Computed values

WF6 adsorbed on dried amorphous SiO2, with strained, exposed Si and 1.4 free OH per nm², coverage 0.69 per nm², intact | r2SCAN+rVV10 (remark: one small patch, and a learned potential made the glass; the surface is metastable, as it has a lower form; at best metastable, as a reacted form is lower in r2SCAN+rVV10) | shortest nonbonded distance from adsorbate W to surface O: 3.57 Å | largest change in W-F bond length on adsorption: 0.008 Å